DFT results

| Crystal | Space group | System | Functional | Result |
|---|---|---|---|---|
| PaAsTe | P4/nmm | - | r²SCAN+D4 | energy of formation -1.0 eV/atom |
| CaLi16Na6P8 | Fm-3m | - | r²SCAN+rVV10 | net moment 0.0 μB/atom |
| Dy6MgSc2HfSe11S3 | P2/m | - | r²SCAN+rVV10 | volume 23 Å³/atom |
| ScGeTe | P4/nmm | - | anisotropic Eliashberg theory in r²SCAN | superconducting temperature by anisotropic Eliashberg theory in r2SCAN 4.8 K |
| K2NaAu2 | P42/mnm | - | r2SCAN | volume 30 Å³/atom |
| Pd6PH2 | P2221 | - | r2SCAN | net moment 0.0 μB/atom |
| Al2CaSiS6 | P4/ncc | - | r2SCAN | density 2.23 g/cm³; energy above competing phases 35 meV/atom; cohesive energy 4.51 eV/atom |
| GaZnSbTe | Pmc21 | temperature: 600, bands: hse06, carriers: electrons, doping: 19 | r²SCAN's bands fitted to HSE06's (with spin-orbit coupling) | band gap of the bands used, in HSE06 with spin-orbit coupling 0.58 eV |